Calculated properties

We ran r2SCAN+rVV10 on the etch step *GaBr2 + Br2(g) → *GaBr2-Br + Br (on 1 P), where Br is shared with Ga (Br2 splitting its Br-Br bond; once the site has reacted with 2 Br2) on GaP(110) (clean surface) (1.25 nm² cell) (remark: the molecule first splits at other atoms; the saddle covers only a later part of the step; charges from the smooth valence density) and found that its total Bader charge of the gas-derived atoms at the transition state is -0.86 e.
When the etch step HF(g) → F (on 1 Ge) + H (on 1 O) (HF splitting its H-F bond, starting over Ge and O) on bare (110)-oriented rutile GeO2 surface (1.07 nm² cell) is calculated with r2SCAN+rVV10 (remark: sensitive to the slab's thickness; charges from the smooth valence density), the net Bader charge on the atoms originating from the gas, with the products adsorbed is -0.03 e.
We ran r2SCAN+rVV10 on the etch step Cl2(g) → Cl (held as an anion, near the surface but with no covalent bond to it) + Cl (on 1 Se) (Cl2 breaking its Cl-Cl bond) on monolayer WSe2 (1.51 nm² cell) (remark: charges from the smooth valence density) and found that its total Bader charge of the gas-derived atoms at the transition state is -0.83 e and its net Bader charge on the atoms originating from the gas, with the products adsorbed is -0.89 e.
We ran r2SCAN+rVV10 on the reaction Ti(NMe2)4 → Ti(NMe2)3* + NMe2* (dissociative adsorption) on bare β-Si3N4(0001) (1.50 nm² cell) (remark: charges from the smooth valence density) and found that its total Bader charge of the atoms that came from the gas, at the transition state is -0.36 e.